DFT results

crystal	symmetry	case	functional	remark	surface energy [J/m²]
Cd4Ta2O9(010) surface	Cc, monoclinic	-	r²SCAN	-	1.20
Li3Ga7N8(010) surface	Pmc2_1, orthorhombic	-	r²SCAN	may be polar	1.60
orthorhombic beryllium silicon nitride(120) surface	-	-	r²SCAN	-	2.52
triberyllium dinitride (Be3N2)	P6_3/mmc, hexagonal	(21-30) surface	r²SCAN	-	1.81
Ag2HfO3(11-20) surface	P6_3/mcm, hexagonal	-	r²SCAN	-	0.70
GeMo2Te4Cl2(0001) surface	P-3m1, trigonal	-	r2SCAN+rVV10	-	0.16
ordered Mg0.5Hg0.5S(01-12) surface	R-3m, rhombohedral	-	r²SCAN	-	0.24
TaMo7Ge16(110) surface	I4/mmm, tetragonal	-	r²SCAN	-	1.82
NiCuZn2	Fm-3m	(211) surface, no spin	r²SCAN	-	1.66
CoAlSi	F-43m	(331) surface, no spin	r²SCAN	-	1.81
CaLaAl3O7(110) surface	P2_1, monoclinic	-	r²SCAN	-	1.30
LaMo6Te8(01-12) surface	R-3, rhombohedral	-	r²SCAN	-	0.40
Zr4CAs(011) surface	Cmc2_1, orthorhombic	-	r²SCAN	-	1.64
AgGa15As15I(11-20) surface	P3m1, trigonal	-	r²SCAN	-	0.47
β-pentalithium aluminate(201) surface	-	-	r²SCAN	-	1.11
Y7Co6Al5(001) surface	C2/m, monoclinic	-	r²SCAN	-	1.31